| Compound | Symmetry | System | Functional | Remark | Result |
|---|---|---|---|---|---|
| Al3Sc | Pm-3m | Fe on Sc's site at the antiphase boundary on (111), with a shift of 1/2[1-10] | RPBE on r²SCAN geometries | not checked against measurements; the reference site may not be converged | segregation energy (on the site nearest the fault plane, negative if bound) -0.553 eV |
| cubic copper | Fm-3m, no. 225 | Ga_Cu at the unstable stacking fault along the 1/2[1-10] slip path on (110) | RPBE on r²SCAN geometries | not checked against measurements | segregation energy (on the site nearest the fault plane, negative if bound) -0.102 eV |
| cubic gallium arsenide | F-43m, no. 216 | Cd_Ga at the (111) intrinsic stacking fault, defect charge of -1 | r²SCAN (VASP) | not checked against measurements; uncertain by about 0.005 eV from the potential step across the fault | segregation energy (on the site nearest the fault plane, negative if bound, from the side of the polar fault on which the guest's energy is lower) -0.035 eV |
| substitutional Hf at the Co site 0.7 Å below the Si-terminated CoSi2(111) surface | - | - | rev-vdW-DF2 | this method missed its lab check on pure metals; the thin clean slab is slightly more stable with its upper planes slid; reference state: a host atom moved far off its site | segregation energy (from the like site 3.8 Å deep, negative if this site is favored) -1.00 eV |
| cubic aluminum | Fm-3m, no. 225 | Pb solute atom at an Al lattice site, coherent TB on (111), | r²SCAN (VASP) | not checked against measurements | segregation energy (on the site nearest the fault plane, negative if bound) -0.118 eV |
| substitutional Ir at the Ru site 1.3 Å below the Al-terminated RuAl(100) surface | - | - | RPBE on rescaled rev-vdW-DF2 geometries | the same calculation in rev-vdW-DF2 missed its lab check on pure metals; reference state: run without spin, though it may be magnetic | segregation energy (from the like site 4.3 Å deep, negative if this site is favored) 0.21 eV |
| substitutional I at the Si site 0.6 Å below the Co/Si-terminated CoSi(100) surface | - | structural relaxation displaces iodine from the site | rev-vdW-DF2 | this method missed its lab check on pure metals | segregation energy (from the like site 4.4 Å deep, negative if this site is favored) -4.81 eV |
| cubic germanium | Fd-3m, no. 227 | interstitial He atom at a coherent twin interface on the (111) plane, defect charge of 0 | PBEsol on rescaled r²SCAN geometries (VASP) | not checked against measurements | segregation energy (on the lowest site in the fault, negative if bound) -0.246 eV |
| hexagonal indium nitride | P6_3mc, no. 186 | substitutional Sb solute on the N site at the (0001) growth fault (I1), defect charge of 0 | HSE06 on r²SCAN geometries | not checked against measurements | segregation energy (on the site nearest the fault plane, negative if bound) -0.126 eV |
| cubic niobium | Im-3m, no. 229 | Si solute atom at an Nb lattice site, coherent TB on (112),, translated along the interface relative to the ideal geometry | PBEsol on r²SCAN geometries | not checked against measurements; the reference site may not be converged | segregation energy (on the site nearest the fault plane, negative if bound) -0.129 eV |
| substitutional Ge at the Ir site 0.8 Å below the Si-terminated IrSi(011) surface | - | c > a > b cell setting, Ge does not stay on the site when relaxed | BEEF-vdW on rescaled rev-vdW-DF2 geometries | the same calculation in rev-vdW-DF2 missed its lab check on pure metals; metastable, as the impurity lies lower away from the site; reference state: a whole plane shifted sideways, so it may depend on the slab's size | segregation energy (from the like site 3.5 Å deep, negative if this site is favored) -1.13 eV |
| hexagonal silicon carbide | P6_3mc, no. 186 | carbon occupying the silicon site at a single Shockley fault with (4,2) stacking on the (0001) plane, 6H polytype, Zhdanov stacking sequence running towards the silicon face, in the 0 charge state | PBEsol on r²SCAN geometries | not checked against measurements | segregation energy (on the site nearest the fault plane, negative if bound) 0.034 eV; segregation energy (on the lowest site near the fault, negative if bound) 0.009 eV |